Calculated properties

| Compound | Symmetry | Method | Remark | Result |
|---|---|---|---|---|
| Ir1 Ni4 Pt2 Ta3 | Pmmn, No. 59 | r²SCAN | - | E_form -0.5 eV/atom |
| MgNb2O4 | Pnnm | GGA-PBE | - | crystal density 5.71 g/cm^3; energy relative to competing phases -14 meV atom⁻¹; crystal binding energy relative to isolated atoms 6.50 eV/atom |
| Pt1 Sn1 Te1 | Pmn21, No. 31 | r²SCAN+rVV10 | - | magnetization M 0.0 μB per atom |
| O9 P3 Rb1 Zn1 | R3, No. 146 | r²SCAN | - | energy relative to competing phases 89 meV atom⁻¹; crystal binding energy relative to isolated atoms 4.94 eV/atom |
| Cl10 Mn7 S2 | P-3m1, No. 164 | r²SCAN+U+rVV10 | - | calculated minimum direct band gap 3.41 eV |
| I-Cu2WSe4 | - | HSE06+D3 | - | calculated minimum direct band gap 2.10 eV; crystal density 6.68 g/cm^3 |
| Gd1 Ge2 Pt2 | P21/c, No. 14 | r²SCAN | - | magnetization M 0.0 μB per atom |
| Al1 Ba1 H1 Si1 | P3m1, No. 156 | the Wannier-Mott model (on r²SCAN's masses and permittivity) | by the Wannier-Mott model | calculated exciton binding energy included in the optical gap 0.03 eV |
| Li4 O5 Os1 | P-1, No. 2 | r²SCAN | - | E_form -1.8 eV/atom |
| K2PtF4 | P4/mmm | r²SCAN+rVV10 | - | crystal density 4.70 g/cm^3; energy relative to competing phases 72 meV atom⁻¹; crystal binding energy relative to isolated atoms 3.97 eV/atom |
| SrMg2N2 | P-3m1 | r²SCAN+rVV10 | - | cell volume per atom 14 A^3/atom |
| NiMoO3 | P-1 | r²SCAN+U | - | crystal density 6.25 g/cm^3; energy relative to competing phases 86 meV atom⁻¹ |
| Ca1 Sb2 Te3 U3 | P63/mcm, No. 193 | r²SCAN+rVV10 | - | crystal density 9.00 g/cm^3; energy relative to competing phases 140 meV atom⁻¹; crystal binding energy relative to isolated atoms 4.67 eV/atom; Fermi-level density of states 0.28 per eV per atom |
| BaCo2O4 | C2 | r²SCAN+U | - | cell volume per atom 16 A^3/atom |
| Li2Y2CdTe5 | R3m | HSE | - | cell volume per atom 32 A^3/atom |
| Bi1 Br1 La4 O4 | C2/m, No. 12 | r²SCAN | - | cell volume per atom 23 A^3/atom |